Computed values

r²SCAN predicts that the (110) surface of Ba2ZnN2 (I4/mmm) has a r²SCAN adsorption energy E_ads of molecularly adsorbed CH4 of -0.15 eV.
r²SCAN gives RbCa2Mo2ReO12 (C2/c) a theoretical density of 4.69 g/cm³, an energy relative to competing phases of 29 meV per atom and a cohesive energy of the solid of 5.70 eV per atom.
r²SCAN+rVV10 predicts that monoclinic Ge12O3N14 (100) (Cm) has an E_surf of 1.20 J/m2.
r²SCAN predicts that the (101) surface of Na2MoO4 (P-1) has an E_surf of 0.39 J/m2.
r²SCAN+rVV10 gives hexagonal cesium lutetium oxide CsLuO2 (P6_3/mmc) an E_form of -2.94 eV per atom.
r²SCAN predicts that tetragonal Mo5Si3 (411) (I4/mcm) has an E_vac − EF of 4.35 eV.
r²SCAN gives B19 MoIr (001) an E_vac − EF of 5.02 eV.
r²SCAN predicts that tetragonal Ta2W3Ni4 intermetallic (I4mm) has a total magnetic moment per atom of 0.00 μB per atom.